DFT results

Sn4Ge2S3Te3 [Pm, no. 6], bismuth incorporated on the tellurium sublattice (next to 6 Sn), 1/6 substitution
functional: DFT-HSE06
remark: doubtful: it includes the strain energy of another functional's geometry
energy of substitution: 1.14 eV

SnGeSi14 [R3m, no. 160], neutral silicon vacancy defect (site 14 of 14), 48-atom host supercell, chemical potentials taken from the elemental phases
functional: optB86b-vdW
remark: doubtful: it includes the strain energy of another functional's geometry
formation energy E_f: 0.94 eV